Calculated properties

Compound & Case & Functional & Remark & Total cross section for ionization by electron impact at 100 eV [Å²] & Total cross section for ionization by electron impact at 200 eV [Å²] & Total cross section for ionization by electron impact at 500 eV [Å²] & Total cross section for ionization by electron impact at 1000 eV [Å²] \\
\hline
gaseous CF3Br & name: bromotrifluoromethane & binary-encounter-Bethe (BEB) theory on Hartree-Fock orbitals with an ωB97M-V threshold & not checked against measurements & 7.61 & 6.61 & 4.20 & 2.64 \\
gaseous HfH2Cl2 & name: dichlorodihydridohafnium & binary-encounter-Bethe (BEB) theory on Hartree-Fock orbitals with an ωB97M-V threshold & not checked against measurements; Hartree-Fock's electronic state may differ from DFT's & 10.3 & 7.99 & 4.61 & 2.77 \\
gaseous C2HF3 & name: trifluoroethylene & binary-encounter-Bethe (BEB) theory on Hartree-Fock orbitals with an ωB97M-V threshold & not checked against measurements & 6.18 & 5.65 & 3.72 & 2.37 \\
gaseous GaBr3(SMe2) & name: tribromo(dimethyl sulfide)gallium & binary-encounter-Bethe (BEB) theory on Hartree-Fock orbitals with an ωB97M-V threshold & not checked against measurements & 21.8 & 16.8 & 9.75 & 5.92 \\
gaseous POBr & name: bromooxophosphorus & binary-encounter-Bethe (BEB) theory on Hartree-Fock orbitals with an ωB97M-V threshold & not checked against measurements & 7.60 & 5.97 & 3.48 & 2.10 \\
gaseous WO2Et2 & name: diethyldioxotungsten & binary-encounter-Bethe (BEB) theory on Hartree-Fock orbitals with an ωB97M-V threshold & not checked against measurements; Hartree-Fock's electronic state may differ from DFT's & 16.7 & 13.7 & 8.27 & 5.07 \\
gaseous SbOCl2 & name: dichlorooxoantimony & binary-encounter-Bethe (BEB) theory on Hartree-Fock orbitals with an ωB97M-V threshold & not checked against measurements & 10.5 & 8.22 & 4.77 & 2.88 \\
gaseous BH2(OSiMe3) & name: (trimethylsiloxy)borane & binary-encounter-Bethe (BEB) theory on Hartree-Fock orbitals with an ωB97M-V threshold & not checked against measurements & 14.8 & 11.7 & 6.87 & 4.16 \\
gaseous BMe2(OMe) & name: methoxydimethylborane & binary-encounter-Bethe (BEB) theory on Hartree-Fock orbitals with an ωB97M-V threshold & not checked against measurements & 11.6 & 9.32 & 5.53 & 3.36 \\
gaseous NbOBr3 & name: tribromooxoniobium & binary-encounter-Bethe (BEB) theory on Hartree-Fock orbitals with an ωB97M-V threshold & not checked against measurements; Hartree-Fock's electronic state may differ from DFT's & 14.9 & 11.7 & 6.78 & 4.10 \\
gaseous HfF4(NMe3) & name: tetrafluoro(trimethylamine)hafnium & binary-encounter-Bethe (BEB) theory on Hartree-Fock orbitals with an ωB97M-V threshold & not checked against measurements; Hartree-Fock's electronic state may differ from DFT's & 16.1 & 14.1 & 8.92 & 5.59 \\
gaseous PtCl2(CO)2 & name: dicarbonyldichloroplatinum & binary-encounter-Bethe (BEB) theory on Hartree-Fock orbitals with an ωB97M-V threshold & not checked against measurements; Hartree-Fock's electronic state may differ from DFT's & 15.6 & 12.9 & 7.79 & 4.79 \\
gaseous SiCl3(SH) & name: trichloro(sulfanyl)silane & binary-encounter-Bethe (BEB) theory on Hartree-Fock orbitals with an ωB97M-V threshold & not checked against measurements & 14.3 & 11.0 & 6.26 & 3.75 \\
gaseous HfCl3(OiPr) & name: trichloro(isopropoxo)hafnium & binary-encounter-Bethe (BEB) theory on Hartree-Fock orbitals with an ωB97M-V threshold & not checked against measurements; Hartree-Fock's electronic state may differ from DFT's & 21.2 & 16.9 & 9.91 & 6.01 \\
gaseous GeO(OH) & name: hydroxooxogermanium & binary-encounter-Bethe (BEB) theory on Hartree-Fock orbitals with an ωB97M-V threshold & not checked against measurements; its ionization threshold is unsure & 5.73 & 4.76 & 2.90 & 1.78 \\
gaseous MePO3H2 & name: methylphosphonic acid & binary-encounter-Bethe (BEB) theory on Hartree-Fock orbitals with an ωB97M-V threshold & not checked against measurements & 9.76 & 8.28 & 5.11 & 3.16 \\
gaseous SeO(OH)2 & name: dihydroxooxoselenium & binary-encounter-Bethe (BEB) theory on Hartree-Fock orbitals with an ωB97M-V threshold & not checked against measurements & 7.70 & 6.59 & 4.10 & 2.55 \\
gaseous SiH(CF3) & name: hydrido(trifluoromethyl)silicon & binary-encounter-Bethe (BEB) theory on Hartree-Fock orbitals with an ωB97M-V threshold & not checked against measurements & 7.52 & 6.52 & 4.14 & 2.60 \\
gaseous SiClBr3 & name: tribromochlorosilane & binary-encounter-Bethe (BEB) theory on Hartree-Fock orbitals with an ωB97M-V threshold & not checked against measurements & 15.6 & 11.8 & 6.64 & 3.95 \\
gaseous Zn(GeH3)Cl & name: chloro(germyl)zinc & binary-encounter-Bethe (BEB) theory on Hartree-Fock orbitals with an ωB97M-V threshold & not checked against measurements & 9.88 & 7.75 & 4.67 & 2.90 \\
gaseous IrO2Br & name: bromodioxoiridium & binary-encounter-Bethe (BEB) theory on Hartree-Fock orbitals with an ωB97M-V threshold & not checked against measurements; Hartree-Fock's electronic state may differ from DFT's & 10.0 & 8.34 & 5.11 & 3.16 \\
gaseous Zn(NCO)2 & name: bis(isocyanato)zinc & binary-encounter-Bethe (BEB) theory on Hartree-Fock orbitals with an ωB97M-V threshold & not checked against measurements & 10.5 & 9.27 & 6.04 & 3.86 \\